Computed values

When ilmenite-type NaNbO3 [R-3] is calculated with PET-OMat-S (machine-learned potential), the c44 is 24.79 GPa, the ν_H is 0.289, the isotropic aggregate V_P is 5.537 km/s, the speed of sound (shear waves, polycrystal) is 3.016 km/s and the θ_D from the mean sound velocity is 420.4 K.